Simulation summary

At the PET-OMAD-S (machine-learned potential) level, Si5GeC2 (I-42m) shows a ΔHf of 0.22 eV atom⁻¹. At the SevenNet-0 (machine-learned potential) level, orthorhombic LaInO₃ (Pnma) shows a ΔHf of -2.55 eV atom⁻¹. According to MACE-MPA-0 (machine-learned potential), MgYAg (P-62m) has a ΔHf of -0.30 eV atom⁻¹. At the DFT (PBE) level, HfRu2IrO8 (P2/m) shows a ΔHf of -1.53 eV atom⁻¹. According to r2SCAN meta-GGA, AgBiCrMoO8 (I-4) (remark: doubtful: it includes the strain energy of another functional's geometry) has a ΔHf of -1.66 eV atom⁻¹. At the DFT-LDA level, a 2D sheet of NbMoSe₄ (Pmmn) (number of layers: 1) (remark: doubtful: it includes the strain energy of another functional's geometry) shows a ΔHf of -0.71 eV atom⁻¹. According to DFT (PBE), VNbO4 (Pmn21) (remark: doubtful) has a ΔHf of -2.54 eV atom⁻¹. At the PBE+D3(BJ) level, a 2D sheet of HfSeTe (P3m1) (number of layers: 1) shows a ΔHf of -0.95 eV atom⁻¹. According to r2SCAN meta-GGA, Ga₂LaYO₆ (R32) has a ΔHf of -2.94 eV atom⁻¹. At the vdW-DF level, Ba₃Sr₂Ta₂Nb₂O₁₅ (P3m1) (remark: doubtful: it includes the strain energy of another functional's geometry) shows a ΔHf of -3.23 eV atom⁻¹. According to DFT (PBE), Zn₂SnO₄ (Pbam) has a ΔHf of -1.49 eV atom⁻¹. According to MACE-MPA-0 (machine-learned potential), WSn₃S₈ (R-3m) has a ΔHf of -0.39 eV atom⁻¹.